Simulation summary

Pb2MgS2Se (space group P-3m1) | DFT-HSE06 | theoretical direct gap E_g,dir 1.322 eV | directionally averaged hole effective mass (harmonic mean) 0.247 mₑ
CdZnTe2 (space group Pmn2_1) | DFT-PBEsol | theoretical direct gap E_g,dir 0.841 eV
TiPt2S6 (space group C2/m) | HSE06+D3(BJ) | theoretical direct gap E_g,dir 1.265 eV
CdAg2ZrS4 (space group I-4), on the lattice of CdAg2TiS4 | DFT-r2SCAN | theoretical direct gap E_g,dir 2.326 eV
Cu3TaS3Se (space group R3m) | evGW0@r²SCAN | theoretical direct gap E_g,dir 3.199 eV
Cd3WN4 (space group I-42m) | DFT-HSE06 | theoretical direct gap E_g,dir 2.879 eV
titanium trisulphide (space group Cmcm), under biaxial strain of +1.5% in the (010) plane, other dimensions fixed | MGGAC | theoretical direct gap E_g,dir 0.689 eV; vs experiment: unstrained TiS3 (P21/m): band gap = 1.3 eV
rhombohedral elemental sulfur, pressure: 0.5 GPa | rVV10 | theoretical direct gap E_g,dir 1.799 eV
LiZrRhSn (space group F-43m) | GW (G0W0@HSE06) | theoretical direct gap E_g,dir 2.388 eV
Ti2HgCl4 (space group C2/m) | HISS+SOC | theoretical direct gap E_g,dir 0.947 eV
Sr2ZnN2 (space group C2/m) | DD-r²SCANH | theoretical direct gap E_g,dir 1.486 eV
Li2SrI4 (space group C2/m), constrained to the Li2CaI4 lattice | GW (G0W0@r²SCAN) | theoretical direct gap E_g,dir 6.427 eV